RhIn2 (I4/mcm); r2SCAN; ρ: 9.107 g/cc; mean NN distance: 2.760 Å; lattice parameter a: 6.414 Å; cell length c: 5.896 Å; ⟨d⟩ from the Rh site to its 10 NNs: 2.797 Å